Computed values

rev-vdW-DF2//r2SCAN+rVV10 predicts that the reaction Hf(NMe2)4 → C8H23HfN4* + H* (by C-H scission; Hf(NMe2)4 = tetrakis(dimethylamido)hafnium) at a full inhibitor layer of butanethiol (bound by BuSH → C4H9S* + ½ H2; 5.7 per nm²), less one molecule per cell, on clean ruthenium (0001) surface (lateral cell area: 1.57 nm²) (remark: not checked against measurements; an unconfirmed saddle) has a transition-state level, with the zero of energy at the separated reactants of 1.85 eV, an E_TS − E_IS, with the adsorbed state as initial state (IS) of 2.45 eV and a shift of the transition-state energy by the inhibitor, inhibited less uninhibited surface, each at its best site of 4.68 eV.
r2SCAN+rVV10 gives the reaction SiHCl* → Si* + HCl(g) (elimination from an adsorbed fragment; the group's Cl leaves with one of its own H atoms) bridging neighbouring atoms of two dimers in one row (Ge and Ge) on otherwise clean Si(001)-(2×1) with all first-layer atoms being Ge (2.36 nm² slab cell) (remark: the saddle covers only part of the step) a transition-state interatomic distance of the Cl–H bond made in the reaction of 2.64 angstrom, a transition-state interatomic distance of the Si–Cl bond broken in the reaction of 2.35 angstrom, a transition-state interatomic distance of the Si–H bond broken in the reaction of 1.49 angstrom and a lower bound on ν‡ (imaginary mode, absolute value) of 107 cm⁻¹.
HSE06 (relaxed in HSE06) predicts that N on O's site in amorphous In-Ga-Zn oxide (In:Ga:Zn = 2:1:2) (mean over sites, Fermi level at the conduction band minimum, against ½N2 and ½O2) (remark: a learned potential made the glass; not checked against measurements, and a related check on crystals missed) has a formation energy in charge state +1 of 5.30 eV, a formation energy in charge state 0 of 4.72 eV and a formation energy in charge state -1 of 3.92 eV.
LAK on r2SCAN geometries predicts that a Zn atom (with a share of the trapped electrons; neighbours O at 1.91 and 1.97 Å; nearest metal In at 2.63 Å; 1.79 Å from the defect) at an O vacancy (charge 0; the missing O was bonded to 1 In and 3 Zn; nearest metals Zn at 1.8 Å, In at 1.9 Å, Zn at 2.3 Å and Zn at 2.7 Å) in low-density amorphous structure of InGaZnO4 at 5.24 grams per cubic centimetre (remark: such values missed their lab check; a learned potential made the glass) has a nuclear quadrupole coupling constant C_Q of ⁶⁷Zn of 41.4 MHz and a quadrupolar asymmetry of 0.38.
r2SCAN+rVV10 predicts that NH3(ads) on the clean (001) surface of tetragonal W2N isotypic with β-Mo2N (intact molecule, surface coverage 0.68 nm^-2) (remark: the surface is metastable, as it has a lower form) has a d_min(N_ads-W_surf) of 2.24 angstrom and a maximum change in N–H bond length upon adsorption of 0.005 angstrom.
LAK on r2SCAN geometries gives an O atom (bonded to 1 In and 3 Zn; 3.23 Å from the defect) at interstitial H (charge +1; as a hydroxyl; nearest metals Zn at 2.2 Å, Zn at 2.3 Å, Zn at 2.4 Å, In at 2.8 Å and In at 2.9 Å) in a-InGaZnO (In:Ga:Zn = 5:1:6) (remark: such values missed their lab check; a learned potential made the glass) a C_Q(¹⁷O) of 1.06 MHz.
r2SCAN on r2SCAN+rVV10 geometries predicts that an O atom (in MoO2; bonded to Mo, and to Ir of the surface) of the adsorbed product of the step MoO2Cl* → MoO2* + Cl* (earlier: MoO2Cl2 dissociates at its bond to Cl) on adsorbate-free Ir(111) (adsorbate coverage of 0.98 per nm²) (remark: the product may have lower forms) has an initial-state Bader charge of O (no core hole) of -0.89 e, a Bader charge on O in the core-hole state, including the charge of the hole of -0.65 e and a ΔN_Bader of the adsorbate (core-hole state minus ground state, overestimates charge transfer) of 0.88.
PBEsol predicts that the Σ3 (110)/(114) asymmetric tilt grain boundary about [1-10] in RuAl (CsCl structure) (remark: not checked against measurements) has an excess energy of the grain boundary per unit area of 1.493 J/m2.
scalar-relativistic Hartree-Fock predicts that an isolated neutral Cs–Hf atom pair (lowest electronic state found, head-on collision, vs. center-of-mass energy) (remark: not checked against measurements; lacks spin-orbit coupling, which matters here) has a distance of closest approach r_0 at E = 1 eV of 2.791 angstrom, a distance of closest approach r_0 at E = 3 eV of 2.393 angstrom, a distance of closest approach r_0 at E = 10 eV of 1.997 angstrom, a distance of closest approach r_0 at E = 30 eV of 1.654 angstrom and a distance of closest approach r_0 at E = 100 eV of 1.304 angstrom.
r2SCAN-D4//ωB97X-D3(BJ) predicts that the gas-phase dissociative ionization e⁻ + TaClBr4 → TaBr4⁺ + Cl + 2 e⁻ (remark: not checked against measurements) has a thermodynamic threshold (T = 0 K) of 10.44 eV.
r2SCAN+rVV10//rev-vdW-DF2 gives CH(ads) on NiSi(111), mixed Ni–Si termination (simulation cell of 1.16 nm² in the surface plane) (remark: not checked against measurements) an integral formation energy per adsorbate at 0.9 nm⁻², CH4(g)/H2(g) references of 0.95 eV, an integral formation energy per adsorbate at 3.5 nm⁻², CH4(g)/H2(g) references of 1.08 eV and an integral formation energy per adsorbate at 5.2 nm⁻², CH4(g)/H2(g) references of 1.06 eV.
rev-vdW-DF2 predicts that *CH2CHCCH2 → *CH2CCHCH + *H over Rh(111) (remark: not checked against measurements) has a reaction energy relative to isolated adsorbed species, without coadsorbate interactions of -0.09 eV.
r²SCAN gives Si_Ta substitutional defect in amorphous Ru37Ta37N26 (site-averaged) (remark: not checked against measurements; a learned potential made the glass; only 2 sites gave a value; sites were chosen for an easy hop of the host's atom) a jump barrier into an adjacent tantalum vacancy of 0.77 eV.
r2SCAN+rVV10+SOC gives an adatom of S on free-standing monolayer WS2 (2H) under 2% biaxial compression (remark: such values missed their lab check) an acceptor ionization energy (0/1-) of 2.08 eV, a (0/1-) defect level below the bottom of the conduction band of -0.32 eV and a Fermi-level position of the 0/-1 charge-state transition, with the vacuum level as zero of -3.58 eV.
r2SCAN+rVV10 gives a Cl atom (bonded to Mo, and to Al of the surface; one of 4 alike) of intact adsorbed MoCl5 on clean NiAl(110) (adsorbate coverage of 1.08 per nm²) (remark: may be in another magnetic state) a Cl-Mo bond distance of 2.49 angstrom, a Cl(adsorbate)-Al(surface) bond distance of 2.30 angstrom and a vertical offset Δz from the highest non-H atom of the pre-adsorption surface of 2.4 angstrom.
r2SCAN ΔSCF gives N_{Ge} in germanium (at the measured lattice, charge -1, atom: Ge with 1 N at 1.94 Å and 3 Ge at 2.44 to 2.53 Å, 1.9 Å from the defect) (remark: such values missed their lab check; one k-point can split like atoms by about 0.3 eV) a ΔE_B(Ge 2p) relative to the perfect crystal of 0.27 eV, an initial-state component of the germanium 2p XPS chemical shift, referenced to the defect-free host of 0.15 eV and a ΔE_B(Ge 2p) due to final-state effects (vs. the pristine host) of 0.12 eV.
r2SCAN-D4//ωB97X-D3(BJ) gives FeCl(CO)3 → Fe(CO)3 + Cl (gas phase) (remark: not checked against measurements; a ground state's spin is unsure) a 0 K bond dissociation energy of 3.45 eV.
RPBE//rev-vdW-DF2 gives *MoOI → *MoO + *I over Mo(111) (remark: this method puts whole depositions too far uphill) a reaction energy relative to isolated adsorbed species, without coadsorbate interactions of -0.11 eV.
r2SCAN+rVV10 gives Mg-doped monoclinic HfO2 (P21/c) with Mg on 3.12% of cation sites and charge-compensating vacancies on 1.56% of O sites (coherent with the (111) plane of the polar phase at -1% biaxial strain, in its own most stable orientation, one SQS supercell (Hf31MgO63)) (remark: the monoclinic phase is strongly distorted) a volume per cation site of 34.46 Å^3 and a half the trace of the in-plane stress tensor (tensile positive) of 0.1 GPa.
PBEsol predicts that S incorporated on an interfacial Ru lattice site in a commensurate RuAl(110)/Ti(0001) heterostructure (solute coverage 1 atom per 1.26 nm², 10:18 coincidence cell, 5.3° rotation, Ti strained -2.2% and -4.2%) (remark: not checked against measurements; an idealized interface, with no sites tried inside the Ti; the solute relaxes over 1 Å off that site) has an E_seg,min (from a substitutional site in bulk RuAl, negative if bound) of -1.27 eV.
transition-state theory on ωB97M-V//PBE0-D3(BJ) predicts that the gas-phase reaction Ga(NiPr2)3 → Ga(NHiPr)(NiPr2)2 + propene (remark: not checked against measurements) has a log10 of the high-pressure-limit rate constant in s⁻¹ at 200 °C of -16.6, a log10 of the high-pressure-limit rate constant in s⁻¹ at 300 °C of -11.4 and a log10 of the high-pressure-limit rate constant in s⁻¹ at 400 °C of -7.7.
r2SCAN ΔSCF predicts that an O atom (neighbours Ga at 1.80 Å (which has 4 O), In at 2.04 Å (5 O), In at 2.29 Å (6 O); 2.56 Å from the defect) at an O vacancy holding one H (charge -1; as H on metal; the missing O was bonded to 3 In; nearest metals In at 1.7 Å, In at 2.1 Å, In at 2.3 Å, Ga at 3.0 Å and Zn at 3.1 Å) in amorphous In-Ga-Zn oxide (In:Ga:Zn = 4:2:3) (remark: not checked against measurements; a learned potential made the glass; it may ionize in a larger cell; metals trap two of the electrons, and in HSE06 such forms are almost never as stable as charge +1; without the cell's charged background, about 0.2 eV higher per unit of positive charge) has an O 1s XPS binding energy shift vs. the mean over O atoms in the defect-free film of -0.25 eV.
r2SCAN+rVV10 gives the reaction In* + 3 F* + 2 HI(g) → In vacancy + InFI2(g) + 2 HF(g) at a top In atom (originally bonded to 6 F) on InF3 (01-12) (lateral cell area of 1.17 nm²) (remark: this method missed its lab check on which materials etch) a ΔE_overall per atom removed of 3.07 eV.
HSE06 on r2SCAN+rVV10 geometries predicts that HfO2:Gd,Sc (P21/c monoclinic), Gd on 3.12% and Sc on 3.12% of cation sites, compensating vacancies on 1.56% of O sites (stress-free, Hf30GdScO63 SQS supercell, one configuration) (remark: not checked against measurements; 4f levels left out) has an offset of the highest occupied level from that of the polar Pca2_1 phase, aligned at the anions of 0.00 eV and a conduction-band-minimum shift from the polar Pca21 phase's value, anion-aligned of 0.18 eV.
r²SCAN gives a Zn atom (bonded to 3 O; to 4 O without the defect; 1.56 Å from the defect) at an O vacancy (charge 0; the missing O was bonded to 1 Ga and 3 Zn; nearest metals Zn at 1.5 Å, Zn at 1.6 Å, Zn at 1.6 Å, Ga at 2.7 Å and In at 3.5 Å) in a-InGaZnO (In:Ga:Zn = 1:2:1) (remark: such values missed their lab check; a learned potential made the glass) a nuclear quadrupole coupling constant C_Q of ⁶⁷Zn of 23.3 MHz and a quadrupolar asymmetry of 0.22.
RPBE-D3//r2SCAN+rVV10 gives AlMe3 adsorbed on amorphous SiO2 with 4.1 OH per nm² (intact molecule, surface coverage 0.69 nm^-2) (remark: the same calculation in r2SCAN+rVV10 missed its lab check; one small patch, and a learned potential made the glass; the surface is metastable, as it has a lower form; at best metastable, as a reacted form is lower in r2SCAN+rVV10) an E_ads (vs. ½ Al2Me6) of -0.47 eV.
PBEsol gives the Σ85 (11 7 0)[001] symmetric tilt grain boundary in bcc W (remark: the same calculation in r2SCAN missed its lab check) an excess energy of the grain boundary per unit area of 2.588 J/m2.
r2SCAN+rVV10 gives the reaction SiMe3(NMe2) → SiMe3* + NMe2* (SiMe3(NMe2) = (dimethylamino)trimethylsilane) on unpassivated (111)-oriented CoSi2 with a terminal Si-Co-Si trilayer (lateral cell area: 1.10 nm²) (remark: not checked against measurements) a reaction energy from the separated reactants to the adsorbed products of -0.79 eV.
ωB97M-V without VV10//ωB97X-D3(BJ) predicts that gaseous AsOF3 (name: trifluorooxoarsenic) has a dipole moment μ of 1.28 D.
rev-vdW-DF2 predicts that the reaction H2* + Cl* → HCl* + H* on Si-terminated NiSi2(111) (remark: this method missed its lab check) has an activation barrier with respect to the separately adsorbed reactants of 1.22 eV.
PBEsol predicts that Mg-W co-doped wurtzite AlN with 25% Mg and 8.33% W on the cation sites (stress-free, Al32Mg12W4N48 SQS supercell, one configuration) (remark: the same calculation in r2SCAN+rVV10 missed its lab check; the gap is narrow, which makes responses unsure) has a k_t² of 13.0 %.
RPBE gives interstitial F at the coincidence interface of Si-terminated CoSi2(111) with β-Si3N4(0001) (one solute atom per 0.49 nm², matched at 4:1 surface cells, rotated by 0°, Si3N4 strained by -1.2% and -1.2%) (remark: the same calculation in r2SCAN missed its lab check; an idealized interface, with no sites tried inside the Si3N4; the fracture surfaces are metastable) a change in ideal work of separation per segregant atom, Rice-Wang thermodynamic model, segregant on the CoSi2 fracture surface (negative if embrittling) of -1.75 eV.